Calculated properties

Ru (ruthenium metal) (space group P6₃/mmc), migration of the Br interstitial, highest saddle point for 3D diffusion, Br coordinated by 5 Ru, host Ru displaced from lattice sites; DFT (r2SCAN); shortest Br-Ru interatomic distance 2.14 Å; distance from Br to the nearest ideal Ru lattice site (vacant) 0.97 Å; bromine hopping distance 1.31 Å